{"compound": "wurtzite AlN", "space_group": "P63mc", "system": "interstitial Na, charge +1", "method": "hybrid DFT (HSE06)", "distance from Na to Al (the 4th to 6th nearest Al) [Å]": 2.50, "stretching force constant between Na and Al (the 4th to 6th nearest Al) [eV/Å²]": 4.3}